First-principles data

- 3-atom Cu nucleus on an Al(111) substrate, most stable flat-lying geometry: r2SCAN+rVV10 minimum intra-cluster Cu-Cu bond length 2.44 Å, shortest adsorbate–Al(surface) distance 2.41 Å, total Hirshfeld spin moment of the cluster 0.0 μB, metal–support adhesion energy of the whole cluster, with the free cluster held in its adsorbed shape (positive if bound) 6.77 eV
- Cu_4 on low-temperature (α) cristobalite SiO2(101), 4.9 Cl·nm⁻², most stable 3D or vertical isomer: r2SCAN+rVV10 minimum intra-cluster Cu-Cu bond length 2.22 Å, shortest adsorbate–Cl(surface) distance 2.23 Å, net Bader charge of the cluster 0.03 e, total Hirshfeld spin moment of the cluster 0.0 μB, metal–support adhesion energy of the whole cluster, with the free cluster held in its adsorbed shape (positive if bound) 1.14 eV
- 3-atom Cu cluster on the bare MgO(100) surface, most stable flat-lying geometry: r2SCAN+rVV10 (remark: the flat form isn't level) minimum intra-cluster Cu-Cu bond length 2.28 Å, shortest adsorbate–O(surface) distance 1.95 Å, net Bader charge of the cluster -0.26 e, total Hirshfeld spin moment of the cluster 0.8 μB, metal–support adhesion energy of the whole cluster, with the free cluster held in its adsorbed shape (positive if bound) 2.37 eV
- 2-atom Cu cluster on the bare GaAs(110) surface, most stable flat-lying geometry: r2SCAN+rVV10 minimum intra-cluster Cu-Cu bond length 2.32 Å, shortest adsorbate–As(surface) distance 2.34 Å, net Bader charge of the cluster 0.23 e, total Hirshfeld spin moment of the cluster 0.0 μB, metal–support adhesion energy of the whole cluster, with the free cluster held in its adsorbed shape (positive if bound) 3.89 eV
- a 3-atom Cu cluster on Si(100)-(2×1), with one NH2 and one H on each dimer, and every NH2 on the same side of the row, lowest heaped or upright form: r2SCAN+rVV10 (remark: may include a change of the surface itself; an atom lies within the surface) minimum intra-cluster Cu-Cu bond length 2.35 Å, shortest adsorbate–H(surface) distance 1.67 Å, net Bader charge of the cluster 0.28 e, total Hirshfeld spin moment of the cluster 0.0 μB, metal–support adhesion energy of the whole cluster, with the free cluster held in its adsorbed shape (positive if bound) 4.59 eV
- clean m-ZrO2(-111) surface with an adsorbed Cu_2 cluster, most stable flat-lying geometry: r2SCAN+rVV10 minimum intra-cluster Cu-Cu bond length 2.27 Å, shortest adsorbate–O(surface) distance 1.97 Å, net Bader charge of the cluster 0.11 e, total Hirshfeld spin moment of the cluster 0.0 μB, metal–support adhesion energy of the whole cluster, with the free cluster held in its adsorbed shape (positive if bound) 2.72 eV
- a 6-atom Cu cluster on bare InP(110), lowest heaped or upright form: r2SCAN+rVV10 (remark: may include a change of the surface itself; an atom lies within the surface) minimum intra-cluster Cu-Cu bond length 2.30 Å, shortest adsorbate–P(surface) distance 2.16 Å, net Bader charge of the cluster 0.50 e, total Hirshfeld spin moment of the cluster 0.0 μB, metal–support adhesion energy of the whole cluster, with the free cluster held in its adsorbed shape (positive if bound) 9.90 eV
- 6-atom copper cluster on the bare (110) surface of rutile TiO2, most stable 3D or vertical isomer: r2SCAN+rVV10 (remark: depends on the slab's thickness) minimum intra-cluster Cu-Cu bond length 2.32 Å, shortest adsorbate–O(surface) distance 1.97 Å, net Bader charge of the cluster 1.61 e, total Hirshfeld spin moment of the cluster 0.0 μB, metal–support adhesion energy of the whole cluster, with the free cluster held in its adsorbed shape (positive if bound) 6.39 eV